Compound, Space group, Case, Theory, Result
SrSnS2 (010), P2_1/m, t_film = 6.2 Å, HSE06, electron affinity 3.59 eV
PuIn, P4/mmm, "(110) surface, 6.6 Å film", GGA-PBEsol, work function 3.59 eV